Computed values

| crystal | symmetry | system | method | remark | surface energy [J/m²] |
|---|---|---|---|---|---|
| FeAl₆Si₂ | P-62m, No. 189 | (10-10) surface, 11.5 Å thick film | DFT-LDA | doubtful: it includes the strain energy of another functional's geometry | 1.00 |
| MoRuGe | P-6m2 | (11-20) surface, 6.3 Å film | HSEsol+SOC | doubtful: it includes the strain energy of another functional's geometry | 2.67 |
| PtSbSe | P2₁3, No. 198 | (001) surface, 12.7 Å thick film | HSE | doubtful: it includes the strain energy of another functional's geometry | 0.29 |
| Ti₂Ru₄PtAl₃ | R3m, No. 160 | (11-20) surface, 4.3 Å thick film | r²SCAN | - | 2.48 |
| RbCl₂F | Cm, No. 8 | (010) surface, 9.2 Å thick film | r²SCAN | - | 0.13 |
| TiVO₄ | P2₁/m, No. 11 | (010) surface, 9.2 Å thick film | MACE-MPA-0+D3(BJ) (machine-learned potential) | - | 0.65 |
| Mg3PdGa2Al3 | P-62m | (10-10) surface, 17.8 Å film | r2SCAN+rVV10 | doubtful: it includes the strain energy of another functional's geometry | 1.21 |
| Ag₂In₂GeO₆ | C2/m, No. 12 | (010) surface, 9.5 Å thick film | HISS | doubtful: it includes the strain energy of another functional's geometry | 1.10 |